{"formula": "monoclinic Ge5Si9", "sg": "#5", "case": "(001) plane strained biaxially by +1.6%", "xc": "MACE-MPA-0 (machine-learned potential)", "mean atomic volume [Å^3/atom]": 21.8}
{"formula": "tetragonal perovskite TaSrNO2", "case": "(001) plane strained biaxially by -2.4%", "xc": "PBEsol", "computed band gap E_g [eV]": 1.02, "expt.": "unstrained TaSrNO2 (I4/mcm): optical gap = 2.1 eV (powder, diffuse reflectance onset)"}
{"formula": "SnGeO4", "sg": "Cmmm", "case": "+3% biaxial strain in the (010) plane", "xc": "PBE", "lattice parameter a [Å]": 6.723, "unit-cell parameter b [Å]": 6.604, "lattice parameter c [Å]": 3.179, "D_calc [g cm⁻³]": 6.008, "mean nearest-neighbour distance [Å]": 2.002, "shortest bond length from O to its first coordination sphere [Å]": 1.975}
{"formula": "tetragonal MoNi", "sg": "#123", "xc": "PET-OMat-S (machine-learned potential)", "c44 [GPa]": 147.7, "ν_VRH": 0.327, "longitudinal wave speed c_L in a polycrystal [km s⁻¹]": 5.964, "shear sound speed (polycrystalline) [km s⁻¹]": 3.022, "elastic Debye temperature θ_D [K]": 427.6}